DFT results

When trigonal K₃Ag₂Au₂Se₂ (No. 164) is calculated with r2SCAN, the ΔE_f is -0.6 eV atom⁻¹.